| formula | symmetry | case | method | surface energy [J/m2] |
|---|---|---|---|---|
| rhombohedral Al3MoO6 | R-3 | (10-14) surface | r2SCAN+U | 1.73 |